Calculated properties

At the r2SCAN+rVV10 level, AsIn2Se6V in Pm (remark: the magnetic order is undecided) shows a magnetization M of 0.19 μ_B/atom.